Formula	Space group	Theory	Mean energy for a set of vacant lattice sites [eV]
GeInNi2	P2_1/m	r2SCAN	1.61
CaNiSi	P4/nmm	r2SCAN	1.41
ZrNiSi2	Cmcm	r2SCAN	1.27
CaFeSi	P4/nmm	r2SCAN	1.86
Fe5Ga4Tc	Pmmm	r2SCAN	0.88
La4YIrSb2	Pnma	r2SCAN	1.36
Ge7Os3	Im-3m	r2SCAN	1.51
Zr2Cu	I4/mcm	r2SCAN	1.49
CoGa4Sr	Pmma	r2SCAN	1.13
ScRh3Si2	Imma	r2SCAN	1.82
Al6CaCu4	P-6m2	r2SCAN	1.12
Pd5Be4Zn	P4/mmm	r2SCAN	0.95
GeMn2Ni2Si	Pmc2_1	r2SCAN	1.31
BaNiZn2	Cmcm	r2SCAN	1.09
ScPtAl	Pnma	r2SCANh	2.05
Cd9Cu2La	I4_1/amd	r2SCAN	1.00
Co6Ga5Ge	Cmmm	r2SCAN	0.34
CGa2Zr6	P2_1/c	r2SCAN	2.43
CuHfSi2	P4/nmm	PBEsol	2.07
Ba2Ge3Zn	Fmmm	r2SCAN	1.01
Al3CZr3	Fd-3m	r2SCAN	1.78
MoNb5	P4/mmm	r2SCAN	2.82
MnPd2	I4/mmm	r2SCAN	1.47
Sc5Si3	P6_3/mcm	r2SCAN	2.07